First-principles data

Q: What does rev-vdW-DF2 give for hydrogen atom adsorbed on Al/Co-terminated CoAl (110) at an Al(CH3) precoverage of 6.6 per nm² (A = 0.91 nm²)?
A: The shortest bond from adsorbate H to surface Co is 1.70 Å.